First-principles data

Compound  System  Functional  Remark  Distance from the attacked C to the double bond's other C [Å]  C–O_mol distance at the attacked C [angstrom]  r(O_mol···H_transferred) [angstrom]  Distance from the double bond's other C to the transferred H [Å]
amorphous C<sub>96</sub>H<sub>54</sub> (a-C:H, [H] = 36 at.%)  reaction C=C + H2O → C(OH)-CH of one molecule with one C=C bond, at one 1.37 Å bond picked for a low product, with the attacked C bonded to 1 H and 2 C, and the double bond's other C to 3 C at angles of 108° and 127° to the bond, with the molecule beside it, before it reacts  r²SCAN+rVV10  the glass is a bond-switching model  1.37  3.76  0.97  5.52